Formula & Space group & System & Functional & Substitutional energy [eV] \\
\hline
platinum(II) sulfide & #84 & Mo_Pt (site 3 of 3), 1 in 16 & PBEsol & 1.8 \\